- indium niobate [No. 13], point defect Nbᵢ, defect formation energy minimized over growth conditions: r2SCAN with HSE06 band edges formation energy in the -1 charge state with the Fermi level at the valence band maximum 8.21 eV
- Fe₂Pd₄Pt₃ [No. 12]: r2SCAN asymmetry parameter η of the Fe EFG tensor 0.58
- F₁₂Rb₆Rh [No. 2]: r2SCAN shifted to the HSE06 gap optical anisotropy Δn (589 nm) 0.141
- silver bismuth sulfide [No. 166], point defect Vac_Bi: HSE06 ε(+1/−3) − E_v 0.32 eV, E_c − ε(+1/−3) 0.79 eV
- AuBi₄Pt [No. 14]: r2SCAN+rVV10 principal EFG component V_zz at the Pt site -2.62 ×10²¹ V/m², asymmetry parameter η of the Pt EFG tensor 0.58
- Mg₄N₄Ti [No. 2], point defect Nᵢ, defect formation energy minimized over growth conditions: r2SCAN with HSE06 band edges formation energy in the +2 charge state with the Fermi level at the valence band maximum 0.77 eV
- Ni₃S₂(101̄1) grown on KMgH₃(100): r2SCAN+rVV10 (remark: this method failed a lab check: work of separation) work of separation W_sep 1.15 J m-2
- Fe₂NiPt [No. 119]: r2SCAN + SOC orbital contribution to the Ni magnetic moment with spins oriented along the a axis 0.036 μ_B, orbital contribution to the Pt magnetic moment with spins oriented along the a axis 0.113 μ_B
- Co₂GeSc₂ [No. 15]: r2SCAN spin wave (SW) bandwidth W_SW 1050 meV, spin-wave velocity v_sw (maximum) 100 km/s
- Cl₂CsGeI [No. 8]: r2SCAN+rVV10 shifted to the HSE06 gap optical absorption coefficient for vertical transitions at a wavelength of 589 nm 9.5 per μm
- CoIrRh₂ [No. 139]: r2SCAN principal EFG component V_zz at the Ir site -3.24 ×10²¹ V/m², asymmetry parameter η of the Ir EFG tensor 0.27, Ir quadrupolar coupling constant C_Q (absolute value) 63.9 MHz, highest NQR transition frequency for Ir 32.3 MHz
- Cl₆CsNp [No. 2]: r2SCAN+rVV10 cell volume per atom 30 Å³/atom
- LaCuOS(001) grown on DyNiSb(100): r2SCAN+rVV10 dipole-induced potential shift at the interface 0.62 eV
- Na2LaHgF8 [P-1]: r2SCAN principal EFG component V_zz at the Hg site -11.5 ×10²¹ V/m², asymmetry parameter η of the Hg EFG tensor 0.54, Hg quadrupolar coupling constant C_Q (absolute value) 108 MHz, highest NQR transition frequency for Hg 56.3 MHz
- R-3c Ga2O3(0001) on Fd-3m C(111): r2SCAN+rVV10 minimum distance across the interface d_min 2.54 Å
- NbC(100) grown on B₄C(010): r2SCAN+rVV10 dipole-induced potential shift at the interface -1.46 eV
- Ca₄IrSr [No. 71], Ir-193 Moessbauer spectrometry: r2SCAN electric quadrupole splitting at the iridium nucleus -3.66 mm/s, principal EFG component V_zz at the Ir site -23.1 ×10²¹ V/m², asymmetry parameter η of the Ir EFG tensor 0.41
- Mg2Ge3O8 [C2/m], Fe on Mg's site, in the growth that favours it most: r2SCAN with HSE06 band edges formation energy in the 0 charge state with the Fermi level at the valence band maximum 0.32 eV
- InNbV₄ [No. 216]: r2SCAN min E(other magnetic orders) − min E(altermagnetic orders) 0.1 meV per magnetic atom
- ScIn₃/3C-SiC(100) Schottky contact: r2SCAN interfacial energy γ 1.58 J m-2
- YAl$_7$N$_8$ [#8], Mn substitutional on Y, growth conditions most conducive to defect formation: r2SCAN with HSE06 band edges (remark: Its formation energy is below zero at every Fermi level, so either the crystal takes up this defect in bulk, or a competing phase that would limit it isn't listed) formation energy in the 0 charge state with the Fermi level at the valence band maximum -0.89 eV
- GaNi₂Pt₆ [No. 12]: r2SCAN + SOC magnetocrystalline anisotropy energy per unit volume 1.22 MJ/m³, anisotropy energy E_ani 0.49 meV per magnetic atom, anisotropy field B_a 12 T, magnetic hardness parameter 5.00, upper bound on (BH)_max 12 kJ/m³
- silver indium tungstate [No. 13], point defect W_In, defect formation energy minimized over growth conditions: r2SCAN with HSE06 band edges (remark: further charges may be stable) formation energy ΔE_f with the Fermi level at the center of the bandgap 2.84 eV
- AgBi₂O₈Ru [No. 65]: r2SCAN root-mean-square displacement of silver atoms along a at 298 K 0.066 Å, √⟨u_b²⟩ of Ag at 298 K 0.107 Å, 298 K rms displacement ⟨u_c²⟩^(1/2) of silver atoms 0.063 Å, root-mean-square displacement of bismuth atoms along a at 298 K 0.081 Å, √⟨u_b²⟩ of Bi at 298 K 0.072 Å, 298 K rms displacement ⟨u_c²⟩^(1/2) of bismuth atoms 0.060 Å